Q: What does HSE06 on r²SCAN geometries give for an In atom (neighbours O at 2.10, 2.12, 2.18, 2.26 and 2.50 Å; nearest metal Ga at 2.99 Å; 1.72 Å from the defect) with the most spin in its sphere at an O vacancy (charge +1; the missing O was bonded to 3 In and 1 Ga; nearest metals In at 1.7 Å, Ga at 2.0 Å, In at 2.5 Å, In at 2.5 Å and Zn at 3.3 Å) in low-density amorphous structure of InGaZnO$_4$ at 5.53 grams per cubic centimetre (remark: a learned potential made the glass; this form is never the stable one in HSE06)?
A: The s-orbital spin population in the atom's PAW sphere is 0.072 electrons, the p-projected spin density integrated over the atomic PAW sphere is 0.060 electrons and the d component of the site-projected spin magnetisation (PAW sphere) is 0.014 electrons.